Simulation summary

crystal & case & method & remark & Zn 1s binding energy shift without final-state effects, relative to the Zn average in the defect-free film [eV] & Zn 1s binding energy shift in the initial-state approximation, relative to the same atom without the defect [eV] \\
\hline
amorphous InGaZnO4 & Zn atom (bonded to 4 O; 3.26 Å from the defect) at interstitial H (charge -1; as H on metal; nearest metals Ga at 1.6 Å, Ga at 2.1 Å, Zn at 3.3 Å, In at 3.3 Å and Ga at 3.3 Å) & r2SCAN & not checked against measurements; a learned potential made the glass; usually not the lowest form at this charge; without the cell's charged background, about 0.2 eV higher per unit of positive charge; with the core hole its sign may differ & -0.29 & -0.04 \\
In-Ga-Zn oxide (amorphous, 1:1:4 metal atomic ratio) & Zn atom (bonded to 4 O; 3.77 Å from the defect) at an O vacancy (charge +2; the missing O was bonded to 2 In, 1 Ga and 1 Zn; nearest metals In at 1.9 Å, Zn at 2.0 Å, Ga at 2.4 Å, In at 2.6 Å and Zn at 3.2 Å) & r2SCAN & not checked against measurements; a learned potential made the glass; without the cell's charged background, about 0.2 eV higher per unit of positive charge; with the core hole its sign may differ & 0.25 & -0.25 \\
amorphous In-Ga-Zn oxide (In:Ga:Zn = 5:1:6) & Zn atom (bonded to 4 O; to 5 O without the defect; 2.10 Å from the defect) at an O vacancy (charge 0; the missing O was bonded to 2 In and 2 Zn; nearest metals Zn at 2.1 Å, In at 2.3 Å, Zn at 2.3 Å, In at 2.5 Å and Zn at 2.9 Å) & r2SCAN & not checked against measurements; a learned potential made the glass; it may ionize in a larger cell; with the core hole its sign may differ & 0.63 & 0.83 \\
amorphous In-Zn-O with In:Zn = 1:5 & Zn atom (bonded to 4 O; 3.29 Å from the defect) at interstitial H (charge -1; as a hydroxyl; nearest metals Zn at 2.4 Å, Zn at 2.5 Å, Zn at 2.5 Å, Zn at 2.6 Å and Zn at 2.7 Å) & r2SCAN & not checked against measurements; a learned potential made the glass; metals trap two of the electrons, and in HSE06 such forms are almost never as stable as charge +1; includes a lasting rearrangement of the glass; without the cell's charged background, about 0.2 eV higher per unit of positive charge; with the core hole its sign may differ & -0.46 & 0.06 \\
In-Ga-Zn oxide (amorphous, 1:1:2 metal atomic ratio) & Zn atom (bonded to 5 O; 2.86 Å from the defect) at an O vacancy holding two H (charge 0; as two H on metals; the missing O was bonded to 2 In and 2 Zn; nearest metals Zn at 1.8 Å, In at 2.2 Å, In at 2.4 Å, Zn at 3.0 Å and Ga at 3.4 Å) & r2SCAN & not checked against measurements; a learned potential made the glass; with the core hole its sign may differ & -0.21 & 0.05 \\
amorphous Ga-Zn-O with Ga:Zn = 1:1 & Zn atom (bonded to 4 O; 3.96 Å from the defect) at interstitial H (charge -1; as a hydroxyl; nearest metals Zn at 2.3 Å, Ga at 2.3 Å, Ga at 2.5 Å, Ga at 3.2 Å and Zn at 3.3 Å) & r2SCAN & not checked against measurements; a learned potential made the glass; it may ionize in a larger cell; metals trap two of the electrons, and in HSE06 such forms are almost never as stable as charge +1; includes a lasting rearrangement of the glass; without the cell's charged background, about 0.2 eV higher per unit of positive charge; with the core hole its sign may differ & 0.07 & -0.23 \\
In-Ga-Zn oxide (amorphous, 1:3:6 metal atomic ratio) & Zn atom (bonded to 4 O; 3.77 Å from the defect) at an O vacancy holding two H (charge 0; as two H on metals; the missing O was bonded to 1 Ga and 3 Zn; nearest metals Ga at 1.9 Å, Zn at 2.0 Å, Zn at 2.0 Å, Zn at 2.3 Å and Ga at 3.4 Å) & r2SCAN & not checked against measurements; a learned potential made the glass; with the core hole its sign may differ & -0.40 & 0.12 \\
In-Ga-Zn oxide (amorphous, 4:2:3 metal atomic ratio) & Zn atom (bonded to 4 O; 3.19 Å from the defect) at an O vacancy holding one H (charge -1; as H on metal; the missing O was bonded to 2 In and 2 Zn; nearest metals Zn at 1.8 Å, Zn at 1.9 Å, In at 2.1 Å, In at 2.5 Å and Zn at 3.6 Å) & r2SCAN & not checked against measurements; a learned potential made the glass; it may ionize in a larger cell; metals trap two of the electrons, and in HSE06 such forms are almost never as stable as charge +1; without the cell's charged background, about 0.2 eV higher per unit of positive charge; with the core hole its sign may differ & 0.05 & 0.21 \\
amorphous Ga-Zn-O with Ga:Zn = 1:5 & Zn atom (bonded to 4 O; 2.57 Å from the defect) at interstitial H (charge -1; as a hydroxyl; nearest metals Zn at 2.5 Å, Zn at 2.6 Å, Zn at 2.7 Å, Zn at 3.0 Å and Zn at 3.0 Å) & r2SCAN & not checked against measurements; a learned potential made the glass; it may ionize in a larger cell; metals trap two of the electrons, and in HSE06 such forms are almost never as stable as charge +1; without the cell's charged background, about 0.2 eV higher per unit of positive charge; with the core hole its sign may differ & 0.02 & 0.22 \\
amorphous In-Zn-O with In:Zn = 1:3 & Zn atom (bonded to 5 O; to 4 O without the defect; 3.61 Å from the defect) at an O vacancy (charge +2; the missing O was bonded to 1 In and 3 Zn; nearest metals Zn at 2.0 Å, Zn at 2.3 Å, In at 2.6 Å, Zn at 2.7 Å and Zn at 3.3 Å) & r2SCAN & not checked against measurements; a learned potential made the glass; without the cell's charged background, about 0.2 eV higher per unit of positive charge; with the core hole its sign may differ & -0.21 & -0.07 \\
amorphous In-Ga-Zn oxide (In:Ga:Zn = 1:2:1) & Zn atom (neighbours O at 1.91, 1.94 and 2.00 Å; H at 1.71 Å; nearest metal Ga at 2.86 Å; 1.71 Å from the defect) at an O vacancy holding two H (charge +2; as one H on metal and a hydroxyl; the missing O was bonded to 1 Ga and 3 Zn; nearest metals Zn at 1.8 Å, Zn at 1.9 Å, Zn at 2.1 Å, Ga at 2.4 Å and In at 3.4 Å) & r2SCAN & not checked against measurements; a learned potential made the glass; without the cell's charged background, about 0.2 eV higher per unit of positive charge; with the core hole its sign may differ & 0.72 & 0.96 \\
amorphous In-Zn-O with In:Zn = 1:2 & Zn atom (bonded to 4 O; 2.61 Å from the defect) at interstitial H (charge +1; as a hydroxyl; nearest metals Zn at 2.4 Å, Zn at 2.6 Å, Zn at 2.6 Å, Zn at 2.6 Å and Zn at 2.7 Å) & r2SCAN & not checked against measurements; a learned potential made the glass; the structure isn't a minimum in HSE06; without the cell's charged background, about 0.2 eV higher per unit of positive charge; with the core hole its sign may differ & 0.34 & 0.07 \\